Within r2SCAN, MgO (magnesium oxide) (-2.4% uniaxial strain along [111], other dimensions held) is found to have a strain energy of 7.005 meV atom⁻¹ and a tension-positive uniaxial stress of -9.474 GPa.
tetragonal Sr₂ZrTiO₆ (strontium zirconium titanium oxide) (I4/m, no. 87) (+1.5% biaxial strain in the (100) plane) was studied in PET-MAD-S 1.6 (machine-learned potential), where its strain energy equals 5.843 meV atom⁻¹ and its direction-averaged in-plane stress σip (positive for tension) equals 4.690 GPa.
Within PBEsol, Fe2Pt3PdNi2 (Pmm2) (-2.4% uniaxial strain along [001], other dimensions held) (remark: doubtful) is found to have a strain energy of 7.986 meV atom⁻¹.
Ba6GeN2Te (P-6m2) (+1% biaxial strain in the (0001) plane) was studied in PBE, where its strain energy equals 1.206 meV atom⁻¹ and its direction-averaged in-plane stress σip (positive for tension) equals 0.591 GPa.
Within CHGNet 0.3.0 (machine-learned potential), orthorhombic HfTiSi₂ (hafnium titanium silicide) (Pmc2₁, no. 26) (+1.2% uniaxial strain along [100]) is found to have a strain energy of 0.497 meV atom⁻¹ and a tension-positive uniaxial stress of 0.745 GPa.
tetragonal Fe-Pt-Ni compound FePtNi₆ (P4/mmm, no. 123) (-4.5% biaxial strain in the (001) plane) was studied in PET-OMat-S (machine-learned potential), where its strain energy equals 44.08 meV atom⁻¹ and its direction-averaged in-plane stress σip (positive for tension) equals -15.04 GPa.
tetragonal Ba₂TiSnO₆ (barium titanium tin oxide) (P4/mmm, no. 123) (-1.5% biaxial strain in the (001) plane) was studied in PBEsol, where its strain energy equals 6.739 meV atom⁻¹ and its direction-averaged in-plane stress σip (positive for tension) equals -5.288 GPa.
tetragonal CuTlSe₂ (copper thallium selenide) (I4̄2d, no. 122) (+0.75% biaxial strain in the (001) plane) was studied in MACE-MPA-0 (machine-learned potential), where its strain energy equals 0.360 meV atom⁻¹ and its direction-averaged in-plane stress σip (positive for tension) equals 0.291 GPa.
PtZnSeTe (P4/mmm) (+2.4% uniaxial strain along [110], other dimensions held) was studied in r2SCAN (remark: doubtful), where its strain energy equals 6.850 meV atom⁻¹.
Within PET-MAD-S 1.6 (machine-learned potential), Hf2SiN4 (Fd-3m) (+1% biaxial strain in the (111) plane) is found to have a strain energy of 3.981 meV atom⁻¹ and a direction-averaged in-plane stress σip (positive for tension) of 5.507 GPa.
Within PET-MAD-S 1.6+D3(BJ) (machine-learned potential), monoclinic In₃AlN₄ (indium aluminum nitride) (C2/m, no. 12) (+1% uniaxial strain along [010]) is found to have a strain energy of 1.174 meV atom⁻¹ and a tension-positive uniaxial stress of 3.157 GPa.
Within SevenNet-0+D3(BJ) (machine-learned potential), Ga3AlN4 (P-43m) (-1% uniaxial strain along [111]) is found to have a strain energy of 1.176 meV atom⁻¹ and a tension-positive uniaxial stress of -3.363 GPa.
rhombohedral Ge₃Si₃N₈ (R3, no. 146) (-2.4% biaxial strain in the (0001) plane) was studied in PBEsol (remark: doubtful), where its strain energy equals 20.67 meV atom⁻¹.
tetragonal Ba₂AlTaO₆ (barium aluminum tantalum oxide) (P4/mmm, no. 123) (+2% biaxial strain in the (001) plane) was studied in MACE-MPA-0 (machine-learned potential), where its strain energy equals 8.759 meV atom⁻¹ and its direction-averaged in-plane stress σip (positive for tension) equals 5.108 GPa.
Within MEAM (force field), orthorhombic Mn-Fe-Co-Ni compound MnFeCoNi₅ (Pmm2, no. 25) (+3.6% biaxial strain in the (001) plane) is found to have a strain energy of 19.79 meV atom⁻¹ and a direction-averaged in-plane stress σip (positive for tension) of 7.342 GPa.
orthorhombic HfSnO₄ (hafnium tin oxide) (Cmmm, no. 65) (+1% uniaxial strain along [010]) was studied in MACE-MPA-0 (machine-learned potential), where its strain energy equals 1.371 meV atom⁻¹ and its tension-positive uniaxial stress equals 3.426 GPa.